gas-phase dissociation SiI(OMe)3⁺ → Si(OMe)3⁺ + I / ωB97M-V//ωB97X-D3(BJ) (remark: not checked against measurements) / ΔE_diss(0 K): 0.66 eV
m-zirconium oxide, defect pair of an O interstitial and a Ge-for-Zr substitution (O_{i}–Ge_{Zr}), charge 0, on the O site with 4 Zr at 2.15 to 2.27 Å, atom: Zr with 8 O at 2.03 to 2.66 Å, 2.7 Å from the defect / PBEsol ΔSCF on r2SCAN geometries (remark: such values missed their lab check, which had only other elements) / Zr 3d binding energy shift with respect to the pristine bulk: -0.15 eV